Calculations on the (11-20) facet of ScAgGe in P-6m2, no. 187 (6.5 Å film) with HSE06 yield a work function Φ of 4.23 eV.
Calculations on ordered Ga$_{0.4}$Al$_{0.5}$In$_{0.1}$P$_{0.4}$Sb$_{0.6}$ in Cm, no. 8 with PET-OMat-S (machine-learned potential) yield a compression modulus of 54 GPa.
With r2SCAN, we obtain for the (110) facet of Ta$_5$W$_4$Al in P4/mmm, no. 123 (4.6 Å film) a mean nearest-neighbour distance of 2.633 angstrom, a slab thickness between the outermost nuclei of 3.196 angstrom and a closest atom–atom distance of 2.583 angstrom.
With r2SCAN, we obtain for the (001) facet of AgAl in Pmmn, no. 59 (18.9 Å film) a mean nearest-neighbour distance of 2.707 angstrom, a slab thickness between the outermost nuclei of 17.80 angstrom and a closest atom–atom distance of 2.632 angstrom.
With r2SCAN+rVV10, we obtain for NbTi2TeSe5 in Cm a calculated density of 5.549 g/cm3, a mean nearest-neighbour distance of 2.574 angstrom, an a-axis length of 16.63 angstrom, a lattice constant b of 3.542 angstrom, a unit-cell edge length c of 7.663 angstrom and a β (conventional cell) of 109.4 degrees.
With HSE06, we obtain for the point defect O$_{\mathrm{Cl}}$ in Ba$_2$NCl in R-3m, no. 166 (25% O) (remark: doubtful) a calculated largest E$_g$ near the Fermi energy of 1.343 eV.
Calculations on the point defect V$_{\mathrm{Zn}}^{×}$ (next to 1 Se and 3 Te) in ordered ZnS$_{0.2}$Se$_{0.4}$Te$_{0.4}$ in Cm, no. 8 (30-atom cell) with HSE06 yield a calculated largest E$_g$ near the Fermi energy of 1.766 eV and a calculated E$_{gap}$ (HOMO-LUMO) of 0.000 eV.
With HISS, we obtain for SnAg2BeS4(100) in I-4 (14.1 Å slab) a calculated minimum direct band gap of 2.937 eV.
Calculations on Fe$_2$CoAl in F-43m, no. 216 with EAM (force field) yield a cell volume per atom of 12.3 Å³/atom.
With HISS, we obtain for the (100) facet of SrMoNiP$_2$ in I-4m2, no. 119 (5.8 Å film) (remark: doubtful: a missing or small moment may come from starting with too little spin, or none) an electronic DOS in a window of about ±0.2 eV centered on the Fermi energy of 0.269 states/eV per atom.
With rev-vdW-DF2, we obtain for ScInLa$_2$Se$_6$ in Pm, no. 6 (remark: doubtful: it includes the strain energy of another functional's geometry) a ΔE$_{mix}$ vs. P21/m ScLaSe$_3$ and P21/m InLaSe$_3$ of 23.92 meV atom⁻¹.
Calculations on Ga substituting for Ge in Ag2ZnGeTe4 in I-4 (1 in 4) with PBEsol yield an energy of substitution of -0.52 eV.
With PBEsol+DMFT, we obtain for HfNbV$_2$C$_4$ in R3m, no. 160 a maximum PM-phase persistent d-shell moment of 0.153 μB and an instantaneous d-shell moment (maximum over sites) of 1.755 μB.
Calculations on LaCoC in P2$_1$/c, no. 14 with PBEsol yield a cell volume per atom of 15.1 Å³/atom.
With EAM (force field), we obtain for Fe$_3$Co$_2$Ni$_3$ in P4mm, no. 99 a softest optical mode frequency at q = 0 (negative if unstable) of 81.35 cm^-1.
With SCAN+rVV10, we obtain for BaMg$_2$PtAg in Fmm2, no. 42 an electronic DOS in a window of about ±0.4 eV centered on the Fermi energy of 0.419 states/eV per atom.